formula, system, theory, remark, result
CH2C(OH)CHCO/Pt(111) adsorption system, -, optB88-vdW//rev-vdW-DF2, the same calculation in rev-vdW-DF2 missed its lab check, "adsorption energy E_ads (negative = bound) -2.82 eV; formation energy taking CH4(g), H2O(g) and H2(g) as reference states 4.09 eV"
pair of neutral Ar and Lu atoms in vacuum, "lowest state identified, spin-unrestricted SCF", scalar-relativistic r2SCAN, -, net number of unpaired electrons at 0.7 Å 1; net number of unpaired electrons at 0.8 Å 1; net number of unpaired electrons at 0.9 Å 1; net number of unpaired electrons at 1 Å 1; net number of unpaired electrons at 1.1 Å 3; net number of unpaired electrons at 1.2 Å 1